According to HSE06+D3(BJ), ScIBr (space group P21/m) has a volume of 27.7 Å³/atom. At the DFT-r2SCAN level, orthorhombic MgCd₂S₃ (space group Immm, #71) shows a volume of 19.5 Å³/atom. At the DFT-HSE06 level, monoclinic Sr₂CuP₂O₈ (space group C2/m, #12) (remark: not the ground state) shows a volume of 14.3 Å³/atom. At the DFT-r2SCAN level, cubic TiMnIrZn (space group F-43m, #216) shows a volume of 14.4 Å³/atom. At the DFT-PBEsol level, LuCuIn (space group P-62m) shows a volume of 19.4 Å³/atom. At the DFT-PBEsol level, Ca6Pt5Au (space group Immm) shows a volume of 20.6 Å³/atom. At the DFT-PBEsol level, MgLaCuP2 (space group P3m1) shows a volume of 20.0 Å³/atom. According to DFT-r2SCAN, monoclinic Hf₂Nb₃C₂N₃ (space group C2/m, #12) has a volume of 11.4 Å³/atom. At the DFT (LDA) level, trigonal FeNiTe (space group P-3m1, #164) shows a volume of 16.5 Å³/atom. At the DFT-PBEsol level, Ti2FePt (space group P4/mmm) shows a volume of 13.8 Å³/atom. According to DFT (LDA), trigonal Ba₃Bi₂ (space group P-3m1, #164) has a volume of 43.4 Å³/atom. At the EAM (force field) level, Cu4Al (space group I4/m) shows a volume of 12.9 Å³/atom. According to DFT-PBEsol, orthorhombic TiNb₅C₂As₂ (space group Amm2, #38) has a volume of 14.3 Å³/atom. According to MACE-MPA-0 (machine-learned potential), monoclinic Ni₂CuAg₅Al₂ (space group Pm, #6) has a volume of 15.6 Å³/atom. According to DFT-PBEsol, VMoMn2Co12 (space group Imm2) (remark: doubtful: the cells may be in different spin or electronic states, so their differences needn't come from the stated change) has a volume of 10.5 Å³/atom. At the DFT-r2SCAN level, trigonal ordered Hf₀.₂₅Ti₀.₇₅ZrO (space group P3m1, #156) shows a volume of 14.5 Å³/atom.